With DFT-PBE, we obtain for ordered InSb0.25As0.75 (No. 215) ((001) in-plane biaxial strain of +3%) a min. optical phonon freq. at Γ (imag. as negative) of 46.82 1/cm. With DFT (LDA), we obtain for ordered Sc0.5In0.5N (No. 123) (+1.2% strain applied along the [110] axis) a min. optical phonon freq. at Γ (imag. as negative) of 141.1 1/cm. With PET-OMat-S (machine-learned potential), we obtain for LiCoOSe (No. 160) (under 1.5 GPa) a min. optical phonon freq. at Γ (imag. as negative) of 179.9 1/cm. Calculations on CaGaSiH (P3m1) (on the lattice of CaGaGeH) with DFT (r2SCAN) yield a min. optical phonon freq. at Γ (imag. as negative) of 146.1 1/cm. With PET-MAD-S 1.6 (machine-learned potential), we obtain for titanium monosilicide (TiSi) (No. 65) (-2.4% axial strain along [001] at fixed cross-section) a min. optical phonon freq. at Γ (imag. as negative) of 169.7 1/cm. With DFT-PBEsol, we obtain for ZrTiS4 (P2/c) a min. optical phonon freq. at Γ (imag. as negative) of -69.82 1/cm. With DFT (LDA), we obtain for 1T-titanium diselenide ((0001) in-plane biaxial strain of -1.6%) a min. optical phonon freq. at Γ (imag. as negative) of 142.8 1/cm. Calculations on In4PAs3 (I-42m) with GFN1-xTB (tight binding) yield a min. optical phonon freq. at Γ (imag. as negative) of 18.84 1/cm. With PET-OMAD-S (machine-learned potential), we obtain for HfO2 (P42/nmc) (-2% biaxial strain in the (001) plane) a min. optical phonon freq. at Γ (imag. as negative) of 111.1 1/cm. Calculations on α-SnO (P4/nmm) (-1.6% biaxial strain in the (001) plane) with PBE+D3(BJ) yield a min. optical phonon freq. at Γ (imag. as negative) of 113.9 1/cm. With PET-OMat-S (machine-learned potential), we obtain for Mg10ZnPb (No. 189) a min. optical phonon freq. at Γ (imag. as negative) of 45.84 1/cm. Calculations on a freestanding sheet of tungsten disulfide (WS2) with DFT-PBEsol yield a min. optical phonon freq. at Γ (imag. as negative) of 295.3 1/cm. Calculations on PbAl2HfO6 (No. 155) with SevenNet-0 (machine-learned potential) yield a min. optical phonon freq. at Γ (imag. as negative) of -231.2 1/cm. Calculations on wurtzite GaSb (P63mc) with DFT (r2SCAN) yield a min. optical phonon freq. at Γ (imag. as negative) of 41.43 1/cm. Calculations on CrN (P63/mmc) with PET-OMat-S (machine-learned potential) yield a min. optical phonon freq. at Γ (imag. as negative) of -123.9 1/cm. With PET-MAD-S 1.6 (machine-learned potential), we obtain for YAl3Sb4 (No. 25) a min. optical phonon freq. at Γ (imag. as negative) of -137.1 1/cm.